DFT results

- SrCo12B6 [R-3m]: r²SCAN density of states at the Fermi energy 0.47 per eV per atom